Nb4ZrSTe9 (Cm) was studied in LDA (remark: doubtful: it includes the strain energy of another functional's geometry), where its E_form equals -0.6 eV/atom. Within PET-OMAD-S (machine-learned potential), Pd10CdGaAs2 (Pmmm) is found to have an E_form of -0.4 eV/atom.